Computed values

With PBEsol, we obtain for the (100) surface of BaAg3In in #107 (7.5 Å film) a work function of 3.61 eV.
With PBEsol, we obtain for the (010) surface of Sr3Al2Si2 in Immm (9.5 Å film) a work function of 3.21 eV.
Calculations on a (100)-cut slab of Zr4N5 (about 11 Å thick) with LDA yield a work function of 2.53 eV.
Calculations on the (110) surface of YZrN2 in #123 (7.0 Å film) with r2SCAN yield a work function of 1.74 eV.
Calculations on the (110) surface of Ti5In4 in I4/mmm (21.4 Å film) with PBEsol yield a work function of 4.51 eV.
With r2SCAN+SOC, we obtain for the (010) surface of Hf3Rh2CuGaAl2 in #38 (6.2 Å film) a work function of 4.23 eV.
Calculations on the (010) surface of PtSbSe in #31 (15.5 Å film) with HSE06 (remark: doubtful) yield a work function of 4.33 eV.
Calculations on the (11-20) surface of Ti2CoAl in #160 (8.5 Å film) with r2SCAN (remark: doubtful) yield a work function of 3.29 eV.
With HSE06, we obtain for a (001) film of Ti3In (about 10 Å thick ({10-10} on the underlying hexagonal axes), with Al for the outermost In) a work function of 4.11 eV.
With r2SCAN, we obtain for the (100) surface of La3Fe2N3P2 in #139 (3.8 Å film) a work function of 2.49 eV.
With r2SCAN+rVV10, we obtain for the (100) surface of Ti2CoIn in #12 (12.3 Å film) a work function of 3.04 eV.
With HSEsol, we obtain for chlorine replacing oxygen in a sheet of TeO3 (tellurium trioxide) (1 in 24) (remark: doubtful) a work function of 6.26 eV.
With r2SCAN+SOC, we obtain for the (110) surface of RuPt5Pd4 in P4/mmm (7.7 Å film) a work function of 5.29 eV.
With rev-vdW-DF2, we obtain for the (110) surface of HfTa3WC5 in #107 (4.5 Å film) a work function of 3.76 eV.
Calculations on the (001) surface of La2NiAgZn in #11 (13.8 Å film) with WC yield a work function of 2.41 eV.
With LDA, we obtain for a (101)-cut slab of Ta4FeRh (about 8 Å thick, with Ru for the outermost Fe) a work function of 4.29 eV.
With r2SCAN+rVV10, we obtain for the (110) surface of Ti5Mn4Co in #123 (4.2 Å film) (remark: doubtful) a work function of 4.29 eV.
With HSE06, we obtain for the (110) surface of Heusler ScAu2Al (6.9 Å film) a work function of 4.06 eV.
Calculations on the (110) surface of SrPt2In3 in #63 (6.7 Å film) with PBEsol yield a work function of 2.40 eV.
Calculations on the (100) surface of IrPt8 in #139 (8.3 Å film) with r2SCAN+SOC yield a work function of 5.40 eV.
Calculations on the (100) surface of TaRhCoZn in #119 (8.0 Å film) with rev-vdW-DF2 yield a work function of 4.83 eV.
Calculations on a (10-10) film of Nb2CoAl3 (about 13 Å thick (on the ordered crystal's own axes), with Ru for the outermost Al) with HISS yield a work function of 4.36 eV.
Calculations on the (11-20) surface of Nb2VWC3 in #160 (6.1 Å film) with PBEsol yield a work function of 3.79 eV.
With r2SCAN, we obtain for P substituting for As in a sheet of SnAsTe3 (1 in 7) (remark: doubtful: the cells may differ in a second way, such as a distortion that only some of them made, so their differences needn't come from the stated change) a work function of 5.05 eV.